wurtzite AlN [P63mc], W on Al's site, charge +1, 2 unpaired electrons, no free-carrier scattering, 1e20 defects/cm³, averaged over directions by r2SCAN + T-matrix and Boltzmann transport (remark: this method missed its lab check on dopants that give free carriers; the defect's scattering is probably a little low; leaves out scattering by the defect's spin or reorientation) → lattice thermal conductivity κL at 200 K 133 W/m-K, lattice thermal conductivity κL at 400 K 90.0 W/m-K, lattice thermal conductivity κL at 600 K 67.5 W/m-K
inward hopping of N at the Ir (111) facet, θ_N = 1.7 atoms/nm², lowest surface minimum → lowest subsurface minimum ≤ 2.15 Å deep by r2SCAN+rVV10 + harmonic transition-state theory on rescaled rev-vdW-DF2 geometries and vibrations → rate constant at 200 °C expressed as log₁₀(k/s⁻¹) -9.8, rate constant at 300 °C expressed as log₁₀(k/s⁻¹) -5.8, rate constant at 400 °C expressed as log₁₀(k/s⁻¹) -3.0
anatase TiO2 with 2 Al for Ti and 2 Sb for Ti in 8 formula units, lowest arrangement found, stress-free, space group C2/m, the ideal anatase cell's axes a ≤ b by LDA (remark: not checked against measurements) → lattice parameter a 3.720 Å, lattice parameter b 3.766 Å, unit cell parameter c 9.583 Å, V/Z 33.57 Å^3, maximum deviation of the cell angles from 90° 0.2 deg
Al,Ge-codoped t-ZrO2 (P42/nmc) with 6.25% Al and 3.12% Ge on the cation sublattice and 1.56% of O sites vacant for charge compensation, fully relaxed, single Zr29Al2GeO63 SQS by HSE06 (remark: not checked against measurements; the tetragonal cell is distorted, and is tetragonal only on average) → min(apc, bpc, cpc) 5.068 Å, length of the middle pseudocubic axis 5.068 Å, longest edge of the pseudocubic cell 5.191 Å
methylated amorphous SiO2 (a model of SiOCH), with 2.8 Si-CH3 and 1.4 OH per nm², trimethoxy(propyl)silane adsorbed, 1.45 nm² cell by r2SCAN+rVV10 (remark: one patch of a glass that a learned potential made; the slab may have a lower form) → Δμz of the cell on adsorption, with z along the outward normal and positive meaning positive end outward 0.07 e Å, ZPE correction to the adsorption energy 0.06 eV, entropy of adsorption in the harmonic approximation at 250 °C and 1 bar -222 J/(mol K)
the reaction acac* → CH3C(O)CC(CH3)O* + H* on Ru/Si-terminated CsCl-type RuSi(110), acac: acetylacetonate by harmonic transition-state theory on r2SCAN+rVV10//rev-vdW-DF2 (remark: the same calculation in rev-vdW-DF2 missed its lab check on barriers) → lg(k_fwd/s⁻¹) at 200 °C 8.0, lg(k_fwd/s⁻¹) at 300 °C 9.0, lg(k_fwd/s⁻¹) at 400 °C 9.7, log10 of the reverse rate constant in s⁻¹ at 300 °C, per site at unit coverages 7.6
a free-standing (-101) film of 8 cation layers cut from monoclinic (P21/c) HfO2, with 2 H2O taken up on each face per 35 Å² cell by r2SCAN+rVV10 (remark: not checked against measurements) → vertical distance from cation layer 1 to cation layer 2, counted from the surface and averaged over the upper and lower faces 1.890 Å, vertical distance from cation layer 2 to cation layer 3, counted from the surface and averaged over the upper and lower faces 2.006 Å, vertical distance from cation layer 3 to cation layer 4, counted from the surface and averaged over the upper and lower faces 1.972 Å, vertical distance from cation layer 4 to cation layer 5, counted from the surface and averaged over the upper and lower faces 1.969 Å
amorphous phase of In-Ga-Zn-O with 4:2:3 cation stoichiometry, Ga atom (bonded to 4 O at 1.83 to 1.94 Å), melt-quench model no. 5, without defects by r2SCAN with semicore states (remark: such values missed their lab check; a learned potential made the glass) → ⁷¹Ga QCC (C_Q) 17.2 MHz
BeSe [F-43m], intrinsic stacking fault (ISF) on (111), image separation of 51 Å by TASK on r2SCAN geometries (remark: not checked against measurements) → calculated bandgap of the fault-free crystal 3.982 eV
atomic F adlayer on Co/Si-terminated CoSi2(110), A = 1.21 nm² by r2SCAN+rVV10//rev-vdW-DF2 (remark: not checked against measurements; lies above a mixture of thinner and denser layers in rev-vdW-DF2) → E_form per adsorbate (mean, 4.9 nm⁻², F2(g) reference) -4.03 eV
Mg-doped wurtzite ZnO with Mg on 33.3% of cation sites, (0001) film, 0% epitaxial strain, one Zn32Mg16O48 SQS supercell by r²SCAN (remark: not checked against measurements) → static k value perpendicular to the c-axis at fixed strain 7.34, c-axis static dielectric constant, strain-clamped 8.31
La(C2H4NO2)(H2O)8²⁺ (aq), tricapped trigonal prismatic, singlet, ligand bound by 1 carboxyl O; ligand, in any protonation state: glycinate by B3LYP-D4/C-PCM with no outer waters → highest vibrational wavenumber in the harmonic approximation 3840 cm-1
gas-phase dissociative ionization e⁻ + MoF5(SMe) → MoF5⁺ + SMe + 2 e⁻ by ωB97M-V//ωB97X-D3(BJ) (remark: not checked against measurements) → thermochemical reaction threshold ΔE(0 K) 11.31 eV
CH3CH(CH3)N adsorbed on θ-CuAl2(001) with Al termination by r2SCAN+rVV10//rev-vdW-DF2 (remark: the same calculation in rev-vdW-DF2 missed its lab check) → formation energy referenced to gas-phase CH4, NH3 and H2 0.72 eV
amorphous ternary oxide containing gallium and zinc in a mole ratio of 1 to 1, Zn atom (with a share of the trapped electrons; neighbours O at 2.01, 2.20 and 2.27 Å; nearest metal Zn at 2.49 Å; 2.59 Å from the defect) at interstitial H (charge -1; as a hydroxyl; nearest metals Zn at 2.5 Å, Ga at 2.6 Å, Zn at 2.6 Å, Zn at 2.6 Å and Zn at 2.6 Å) by r²SCAN (remark: not checked against measurements; a learned potential made the glass; it may ionize in a larger cell; metals trap two of the electrons, and in HSE06 such forms are almost never as stable as charge +1; includes a lasting rearrangement of the glass; without the cell's charged background, about 0.2 eV higher per unit of positive charge; with the core hole its sign may differ) → Zn 1s XPS binding energy shift (initial-state approximation) referenced to the mean of all Zn sites in the defect-free film 0.45 eV, initial-state Zn 1s core-level binding energy shift relative to the same atom in the defect-free structure -0.03 eV
gaseous SiCl2(NMe2)2⁻, doublet, anion of: dichlorobis(dimethylamino)silane by ωB97X-D3(BJ) (remark: the ion is at best metastable) → center-to-ligand Si-Cl separation 2.335 Å, center-to-ligand Si-N separation 1.749 Å, Cl–Si–Cl angle 154 deg, Cl-Si-N bond angle (min.) 97 deg, largest ∠Cl–Si–N 99 deg, N–Si–N angle 104 deg
the reaction cyclo[SiSiSi]* → SiSiSi* on Ru(10-15) by optB88-vdW//rev-vdW-DF2 (remark: not checked against measurements; an adsorbate's atoms are at most weakly bonded to each other) → ΔE of reaction with adsorbates at infinite separation -0.87 eV
gaseous LaCl2(NHMe), name: dichloro(methylamido)lanthanum by binary-encounter-Bethe (BEB) theory on Hartree-Fock orbitals with an ωB97M-V threshold (remark: not checked against measurements; Hartree-Fock's electronic state may differ from DFT's) → peak total electron-impact ionisation cross-section 16.6 Å², energy of the electron-impact ionisation cross-section maximum 71 eV
P21/c HfO2 with 3.12% of the cations replaced by Sr, charge-balanced by O vacancies at 1.56% site concentration, epitaxially strained to the (111) plane of the polar phase at -2% biaxial strain, in its own lowest-energy orientation, single Hf31SrO63 SQS by r2SCAN+rVV10 (remark: the monoclinic phase is strongly distorted) → crystal volume per cation-sublattice site 34.27 Å^3, σ∥ (mean in-plane stress, tensile positive) -3.3 GPa
aqueous cleavage of the Si-O bond of Si(CH2SiH3)(OH)2-OSiH3 (a cluster model of a low-k film or a silane's monolayer) by HF with H3O⁺, associative reaction path, 1 M etchant as a preformed complex, 3 added explicit waters by ωB97M-V/C-PCM//B3LYP-D4 (remark: this method missed its lab check) → ΔG(INT4) vs. separated reactants (adduct, 25 °C) 44.2 kJ/mol, G(product complex) − G(separated reactants) at 25 °C 7.9 kJ/mol
TiZrPb2O6 [R3m], N substituting for O, site 9b, coordination shell 1 Zr + 1 Ti + 1 Pb, d_avg = 2.19 Å, growth where it forms most readily, μ_N − μ_N(element) = -1.03 eV, μ_O − μ_O(element) = -2.49 eV by r2SCAN with HSE06 band edges (remark: not checked against measurements) → formation energy (charge +4, Fermi level at VBM) -1.37 eV, formation energy (charge +3, Fermi level at VBM) -0.08 eV, formation energy (charge +2, Fermi level at VBM) 1.11 eV, formation energy (charge +1, Fermi level at VBM) 2.81 eV, formation energy (charge 0, Fermi level at VBM) 3.68 eV, formation energy (charge -1, Fermi level at VBM) 4.72 eV
Lu-doped wurtzite GaN with Lu on 8.33% of cation sites, (0001) film with εxx = εyy = -2% in the film plane, one Ga44Lu4N48 SQS supercell, all dipoles reversed together via the layered hexagonal structure by HSE06 on r2SCAN+rVV10 geometries (remark: not checked against measurements) → polarization switching barrier 596.7 meV per formula unit
amorphous WO3 with an OH density of 4.1 nm⁻², as a model of native W oxide, reaction O-H* + Ru(dmpd)2 → O-Ru(dmpd)* + Hdmpd (Ru(dmpd)2 = bis(2,4-dimethylpentadienyl)ruthenium), supercell area of 1.46 nm² by optB88-vdW//r2SCAN+rVV10 (remark: not checked against measurements; one patch of a glass that a learned potential made) → reaction energy from the separated reactants to the adsorbed products -1.56 eV, reaction energy to the fully separated products, referenced to the separated reactants -0.42 eV, desorption energy of the gaseous by-product 1.14 eV
wurtzite-type GaN with magnesium substituted on 8.33% and zirconium on 8.33% of the cation sites, (0001) monodomain film, in-plane biaxial strain -2%, a single quasi-random Ga40Mg4Zr4N48 configuration by r2SCAN+rVV10 (remark: not checked against measurements) → piezoelectric tensor component e33 0.92 C m⁻², piezoelectric tensor component e31 -0.67 C m⁻², piezoelectric tensor component e15 -0.43 C m⁻², effective thin-film piezoelectric coefficient e31,f -0.96 C m⁻²
corundum (Al2O3), Co in an interstitial position, net magnetization 2 μB (q = +1), 1 μB (q = 0) by HSE06 + one-dimensional multiphonon theory (remark: one charge is never the lowest (negative U); from an extrapolated curve; other routes probably dominate; such values missed their lab check badly, and real capture can be far faster) → σn (direct multiphonon, 300 K, q = +1) 9.6e-24 cm², σn (direct multiphonon, 450 K, q = +1) 2.1e-22 cm², direct multiphonon rate coefficient for electron capture at T = 300 K into the defect with initial charge q = +1 1.8e-16 cm³/s, apparent activation energy for thermally activated electron capture, from σn(T) near 300 K, capture at charge +1 0.23 eV
an isolated pair of neutral Ga and I atoms, lowest electronic state found, the interaction energy over the bare nuclei's repulsion by scalar-relativistic r2SCAN (remark: not checked against measurements) → ratio of the interatomic potential to the unscreened nuclear Coulomb repulsion at 0.7 Å 0.0232, ratio of the interatomic potential to the unscreened nuclear Coulomb repulsion at 0.8 Å 0.0161, ratio of the interatomic potential to the unscreened nuclear Coulomb repulsion at 0.9 Å 0.0111, ratio of the interatomic potential to the unscreened nuclear Coulomb repulsion at 1 Å 0.00761, ratio of the interatomic potential to the unscreened nuclear Coulomb repulsion at 1.1 Å 0.00532, ratio of the interatomic potential to the unscreened nuclear Coulomb repulsion at 1.2 Å 0.00377
bare Mo(110), reaction Mo(CO)6 → Mo(CO)5* + CO* at a full inhibitor layer of 1,2,4-triazole (bound by triazole → C2H3N3*; 2.6 per nm²), 1.54 nm² cell, gas at 10 Pa by transition-state theory on rev-vdW-DF2//r2SCAN+rVV10 (remark: not checked against measurements; from a constrained structure, not a true saddle; other bonds change too; the inhibitors move aside, over an unknown barrier; the top may be a constrained point on the way into the layer; with estimated vibrations) → log10(k_−1/s⁻¹) for the reverse step at 250 °C -2.3
gaseous HfCpBr, name: bromo(cyclopentadienyl)hafnium by PBE0-D3(BJ)//ωB97X-D3(BJ) (remark: not checked against measurements) → anion vertical detachment energy 0.69 eV
reaction RuF3Cl(g) → RuF3(g) + Cl(g) by r2SCAN-D4//ωB97X-D3(BJ) (remark: not checked against measurements; a ground state's spin is unsure) → 0 K bond dissociation energy 2.92 eV
a Ga dangling bond (backed by two As and one O) near the interface of Al2O3 on cation-terminated In0.5Ga0.5As(001), 0.5 Å into the In0.5Ga0.5As from interface 2, the lower cation-terminated (001) face of In0.5Ga0.5As against Al2O3, total charge 0, reaction: Ga-H → bare Ga + H in a nearby bond by RPBE (remark: one path at one site in one model; the bonds that change differ from those named; not checked against measurements) → Ea,fwd 0.95 eV
NH2/NH-terminated amorphous Si3N4 (4.3 NH2/nm², 4.3 NH/nm²), reaction [C5H7O2]* + HfCp(OMe)3 → OMe* + [C5H7O2]Hf(C5H5)(OMe)2 (HfCp(OMe)3 = (cyclopentadienyl)trimethoxohafnium) at a full inhibitor layer of acetylacetone (enol) (bound by Hacac + NH2* → C5H7O2* + NH3; 3.4 per nm²), supercell area of 1.16 nm² by optB88-vdW//r2SCAN+rVV10 (remark: not checked against measurements; from a constrained structure, not a true saddle; its edge-sharing tetrahedra may be unusually reactive; one patch of a glass that a learned potential made; the slab has a lower form) → transition-state energy referenced to the reactants at infinite separation 3.35 eV, Ea from the adsorbed state 4.45 eV
(110) rs-SrO/rs-BaO SL, 1 cation planes alternating with 1, at zero stress, P4mm space group, pseudo-cubic axes ordered a ≤ b by LDA (remark: the same calculation in PBEsol on the r2SCAN+rVV10 structure missed its lab check) → electronic contribution to the permittivity along a 4.17, ion-clamped dielectric constant along b 4.17, optical permittivity ε∞ along c 4.12